When Y3TaO7 (C2221) (+3% biaxial strain in the (001) plane, other dimensions held) is calculated with DFT-PBEsol, the mean distance to the nearest neighbour is 2.112 Å, the shortest distance from Ta to its first shell of neighbours is 1.932 Å and the longest distance from Ta to its first shell of neighbours is 2.072 Å.

We ran DFT-r2SCAN on Si3As3N (P63/m, no. 176) ((0001) in-plane biaxial strain of +3%, no out-of-plane cell relaxation) and found that its mean distance to the nearest neighbour is 2.039 Å, its shortest distance from As to its first shell of neighbours is 2.395 Å and its longest distance from As to its first shell of neighbours is 2.452 Å.

When Mn3Fe5 (Cmm2, no. 35) (under +2.25% shear between [100] and [001]) is calculated with DFT-PBEsol, the mean distance to the nearest neighbour is 2.379 Å, the shortest distance from Mn to its first shell of neighbours is 2.337 Å and the longest distance from Mn to its first shell of neighbours is 2.459 Å.

We ran DFT-r2SCAN on a nanosheet of TaSn3Se8 (in-plane εxx = εyy = +3%) and found that its mean distance to the nearest neighbour is 2.668 Å, its height between the outermost atoms is 3.045 Å, its shortest distance from Sn to its first shell of neighbours is 2.713 Å and its longest distance from Sn to its first shell of neighbours is 2.789 Å.

When AuO2 (Fmmm) (+3% biaxial strain in the (001) plane, other dimensions held) is calculated with r²SCAN+rVV10, the mean distance to the nearest neighbour is 1.977 Å, the shortest distance from O to its first shell of neighbours is 1.977 Å and the longest distance from O to its first shell of neighbours is 1.977 Å.

When BaSe (Fm-3m, no. 225) (lattice fixed to that of PbSe) is calculated with DFT-r2SCAN, the mean distance to the nearest neighbour is 3.089 Å and the mean distance from the Ba site to its 6 nearest neighbours is 3.089 Å.

We ran DFT-PBEsol on PbSn2Se3 (P-3m1, no. 164) (uniaxially strained by -4.5% along [0001], zero transverse strain) and found that its mean distance to the nearest neighbour is 2.944 Å, its shortest distance from Se to its first shell of neighbours is 2.933 Å and its longest distance from Se to its first shell of neighbours is 2.997 Å.

We ran rev-vdW-DF2 on Sc2Ge2Te5 (P-3m1, no. 164) ((10-10) in-plane biaxial strain of +1.6%, no out-of-plane cell relaxation) and found that its mean distance to the nearest neighbour is 2.926 Å, its shortest distance from Ge to its first shell of neighbours is 2.975 Å and its longest distance from Ge to its first shell of neighbours is 3.016 Å.

We ran DFT-PBEsol on ordered Ga0.75Al0.25As (Pmm2, no. 25) (lattice fixed to that of Ga3AlP4) and found that its mean distance to the nearest neighbour is 2.357 Å and its mean distance from the As site to its 4 nearest neighbours is 2.358 Å.

When chalcopyrite CuAlS2 (lattice fixed to that of CuGaS2) is calculated with DFT-PBEsol, the mean distance to the nearest neighbour is 2.278 Å and the mean distance from the Al site to its 4 nearest neighbours is 2.275 Å.

We ran PBE+D3(BJ) on Mo3ReS8 (Imm2) (+5.4% shear strain between [001] and [010]) and found that its mean distance to the nearest neighbour is 2.390 Å, its shortest distance from Mo to its first shell of neighbours is 2.395 Å and its longest distance from Mo to its first shell of neighbours is 2.441 Å.

We ran DFT-PBE on ordered KCl0.5Br0.5 (P4/mmm, no. 123) (lattice fixed to that of Tl2ClBr) and found that its mean distance to the nearest neighbour is 3.424 Å and its mean distance from the K site to its 14 nearest neighbours is 3.671 Å.

When MoSeTe (Pm, no. 6) (uniaxially strained by +1.5% along [001], zero transverse strain) is calculated with rev-vdW-DF2, the mean distance to the nearest neighbour is 2.607 Å, the shortest distance from Se to its first shell of neighbours is 2.538 Å and the longest distance from Se to its first shell of neighbours is 2.563 Å.

We ran PBE+D3(BJ) on ReSSe (R3m, no. 160) (lattice fixed to that of WSSe) and found that its mean distance to the nearest neighbour is 2.439 Å and its mean distance from the Re site to its 6 nearest neighbours is 2.471 Å.

When YIn2AlO6 (R3, no. 146) (uniaxially strained by +1.6% along [0001], zero transverse strain) is calculated with DFT-r2SCAN, the mean distance to the nearest neighbour is 2.018 Å, the shortest distance from In to its first shell of neighbours is 2.118 Å and the longest distance from In to its first shell of neighbours is 2.314 Å.

We ran DFT-PBEsol on a nanosheet of CuGaBr4 (in-plane εxx = εyy = +4%) and found that its mean distance to the nearest neighbour is 2.561 Å, its height between the outermost atoms is 2.960 Å, its shortest distance from Br to its first shell of neighbours is 2.483 Å and its longest distance from Br to its first shell of neighbours is 2.752 Å.

When LaLuO3 (P3m1) (-1.6% biaxial strain in the (0001) plane) is calculated with DFT-PBE (remark: doubtful), the mean distance to the nearest neighbour is 2.277 Å and the shortest distance from Lu to its first shell of neighbours is 2.169 Å.

We ran DFT-PBE on Fe3Ni3Si2 (Pmmm, no. 47) ((100) in-plane biaxial strain of +2%, no out-of-plane cell relaxation) and found that its mean distance to the nearest neighbour is 2.492 Å, its shortest distance from Fe to its first shell of neighbours is 2.483 Å and its longest distance from Fe to its first shell of neighbours is 2.615 Å.

When ScCu2InO4 (P2/m) (-4.5% uniaxial strain along [100], other dimensions held) is calculated with DFT-PBEsol, the mean distance to the nearest neighbour is 1.882 Å, the shortest distance from O to its first shell of neighbours is 1.800 Å and the longest distance from O to its first shell of neighbours is 1.809 Å.

We ran DFT-PBE on a nanosheet of WMo2ReS8 (in-plane εxx = εyy = -1.2%) and found that its mean distance to the nearest neighbour is 2.394 Å, its height between the outermost atoms is 3.208 Å, its shortest distance from Mo to its first shell of neighbours is 2.390 Å and its longest distance from Mo to its first shell of neighbours is 2.457 Å.

When HfTiCo3GeSi3 (Pm, no. 6) (under +6.75% shear between [010] and [001]) is calculated with DFT-PBE, the mean distance to the nearest neighbour is 2.380 Å, the shortest distance from Hf to its first shell of neighbours is 2.612 Å and the longest distance from Hf to its first shell of neighbours is 3.187 Å.

When Co2SbAsS2 (P21, no. 4) ((001) in-plane biaxial strain of +1.6%, no out-of-plane cell relaxation) is calculated with DFT-PBE, the mean distance to the nearest neighbour is 2.358 Å, the shortest distance from As to its first shell of neighbours is 2.401 Å and the longest distance from As to its first shell of neighbours is 2.444 Å.

When CSi3 (P3m1, no. 156) (under +1.8% shear between [0001] and [1-100]) is calculated with DFT-PBEsol, the mean distance to the nearest neighbour is 2.019 Å, the shortest distance from C to its first shell of neighbours is 1.914 Å and the longest distance from C to its first shell of neighbours is 2.016 Å.

We ran DFT-PBEsol on ordered PtGe0.5Si0.5 (Pmc21, no. 26) (lattice fixed to that of Ni2GeSi) and found that its mean distance to the nearest neighbour is 2.339 Å and its mean distance from the Pt site to its 10 nearest neighbours is 2.510 Å.